Calculated properties

N at the Σ13 (510)[001] symmetric tilt grain boundary in fcc Cu, interstitial, 1.02 solute atoms per nm² by r2SCAN => d_min(N-Cu) 1.92 angstrom, Bader charge q_B of the N impurity -1.25 e, additional expansion perpendicular to the boundary plane vs. the clean boundary 0.05 angstrom